First-principles data

Calculations on SrAu2Se4 in I41/a, No. 88 with LDA yield a formation enthalpy of -0.6 eV atom⁻¹. With LDA, we obtain for ordered TaMoGe0.5Si3.5 in Imm2, No. 44 (remark: doubtful: it includes the strain energy of another functional's geometry) a formation enthalpy of -0.5 eV atom⁻¹. With PET-OMAD-S (machine-learned potential), we obtain for ordered Mg0.5Zn0.5 in R-3m, No. 166 a formation enthalpy of 0.0 eV atom⁻¹. Measurements on MgZn (phase not stated) find a formation enthalpy of -4 kcal/mol (298 K). Calculations on RuSi2 in Fm-3m with GGA-PBEsol yield a formation enthalpy of -0.3 eV atom⁻¹. When RuSi2 (phase not stated) is measured, the formation enthalpy is -16 kcal/mol (298 K). Calculations on Ni2CuIn3 in Cmmm with rSCAN (remark: doubtful: it includes the strain energy of another functional's geometry) yield a formation enthalpy of -0.2 eV atom⁻¹. Calculations on BaSnTi2O6 in P4/mmm with r²SCAN yield a formation enthalpy of -2.9 eV atom⁻¹. With GGA-PBE, we obtain for InAu2Sn in F-43m, No. 216 a formation enthalpy of 0.1 eV atom⁻¹. With WC, we obtain for Ag2Cu3InSn2 in Pm, No. 6 (remark: doubtful: it includes the strain energy of another functional's geometry) a formation enthalpy of 0.1 eV atom⁻¹. With MS2, we obtain for W4CoP in P4/mcc, No. 124 (remark: doubtful: it includes the strain energy of another functional's geometry) a formation enthalpy of -0.1 eV atom⁻¹. Calculations on ordered Zr0.5Ti0.5Ta2Si6 in P2, No. 3 with LAK (remark: doubtful: it includes the strain energy of another functional's geometry) yield a formation enthalpy of -0.4 eV atom⁻¹. Calculations on WRu in Imma, No. 74 with GGA-PBE yield a formation enthalpy of 0.1 eV atom⁻¹. Calculations on CrTi2HfN4 in Pmmm, No. 47 with GGA-PBEsol yield a formation enthalpy of -1.6 eV atom⁻¹. Calculations on YNbO4 in P2/c (started as P2/c) with GGA-PBEsol yield a formation enthalpy of -3.3 eV atom⁻¹. With vdW-DF, we obtain for LiPtIn2 in Fm-3m, No. 225 a formation enthalpy of -0.4 eV atom⁻¹. With GGA-PBEsol, we obtain for titanium aluminum carbide 312 MAX phase a formation enthalpy of -0.8 eV atom⁻¹. With AM05, we obtain for sodium peroxide in P-62m, No. 189 a formation enthalpy of -1.1 eV atom⁻¹. In the lab, NaO (P-62m) shows a formation enthalpy of -504.6 kJ/mol for Na2O2 (298 K). With SCAN, we obtain for barium disilicide in P6/mmm, No. 191 (remark: doubtful: it includes the strain energy of another functional's geometry) a formation enthalpy of -0.4 eV atom⁻¹. When BaSi2 (Pnma) is measured, the formation enthalpy is -36.6 kcal/mol, or -0.529 eV/atom (298 K). With RPBE, we obtain for Sr2TiRuO6 in P4/mmm, No. 123 (remark: doubtful: it includes the strain energy of another functional's geometry) a formation enthalpy of -2.3 eV atom⁻¹. With GGA-PBEsol, we obtain for GaAlN2 in P3m1 (P3m1 order with 12% unlike pairs) a formation enthalpy of -1.1 eV atom⁻¹. With vdW-DF, we obtain for MnFePt3Ni3 in Pmm2, No. 25 (remark: doubtful: it includes the strain energy of another functional's geometry) a formation enthalpy of -0.2 eV atom⁻¹. With WC, we obtain for PtGeSTe in R3m a formation enthalpy of -0.1 eV atom⁻¹. Calculations on Ge2SbInTe5 in P3m1, No. 156 with optB86b-vdW (remark: doubtful: it includes the strain energy of another functional's geometry) yield a formation enthalpy of -0.2 eV atom⁻¹. With GGA-PBEsol, we obtain for Ga7P4As2Sb in Cm, No. 8 a formation enthalpy of -0.3 eV atom⁻¹. Calculations on HfSiC2 in P3m1, No. 156 with GGA-PBE yield a formation enthalpy of -0.1 eV atom⁻¹. Calculations on RuIr3O8 in R-3, No. 148 with LDA (remark: doubtful: it includes the strain energy of another functional's geometry) yield a formation enthalpy of -1.2 eV atom⁻¹. With r2SCAN+SOC, we obtain for ordered Ga0.625In0.375N in P3m1, No. 156 a formation enthalpy of -0.4 eV atom⁻¹. Calculations on Pt5NiGe2Si in Pm, No. 6 with GGA-PBEsol (remark: doubtful: it includes the strain energy of another functional's geometry) yield a formation enthalpy of -0.5 eV atom⁻¹. With MACE-MPA-0 (machine-learned potential), we obtain for ordered Ba0.5Sr0.5HfO3 in Amm2, No. 38 a formation enthalpy of -3.5 eV atom⁻¹. Calculations on KLaTi2O6 in Amm2, No. 38 with GGA-PBEsol (remark: doubtful: it includes the strain energy of another functional's geometry) yield a formation enthalpy of -3.2 eV atom⁻¹. Calculations on Cu2Co2N in P4/mmm, No. 123 with PET-OMat-S (machine-learned potential) yield a formation enthalpy of 0.4 eV atom⁻¹. With PBE+D3(BJ), we obtain for Ga2AlN3 in P63mc, No. 186 (remark: doubtful: it includes the strain energy of another functional's geometry) a formation enthalpy of -0.9 eV atom⁻¹. Calculations on TaTi2C2Si in P3m1, No. 156 with LDA (remark: doubtful: it includes the strain energy of another functional's geometry) yield a formation enthalpy of -0.9 eV atom⁻¹.